Calculated properties

crystal & space group & method & remark & magnetic moment [μB/atom] \\
\hline
F$_6$Ge$_2$Mg & Pnnm, No. 58 & DFT (PBE) & - & 0.00 \\
Ag$_3$Mn$_4$Y & P4/mmm, No. 123 & r2SCAN meta-GGA & - & 0.00 \\
CuFeSSe & I$\bar{4}$m2, No. 119 & r2SCAN meta-GGA & - & 0.00 \\
AlCsO$_4$Pt & Pmmn, No. 59 & r2SCAN+rVV10 & - & 0.00 \\
Br$_6$KV$_2$ & R3, No. 146 & r2SCAN+U & - & 0.56 \\
sphalerite (SZn) & - & DFT (PBE) & - & 0.00 \\
Se$_6$TlU$_2$ & Immm, No. 71 & r2SCAN meta-GGA & the magnetic order is undecided & 0.00 \\
CuFe$_3$Lu$_4$O$_{12}$ & P$\bar{1}$, No. 2 & r2SCAN+U & - & 0.15 \\
PS$_2$YZr & Fddd, No. 70 & r2SCAN meta-GGA & - & 0.00 \\
FeO$_4$Rh & Cmmm, No. 65 & r2SCAN+U & - & 0.00 \\
BaF$_8$Lu$_2$ & I222, No. 23 & DFT (PBE) & - & 0.00 \\
Cl$_6$Cs$_2$MnPd & P4/mmm, No. 123 & r2SCAN+U & - & 0.00 \\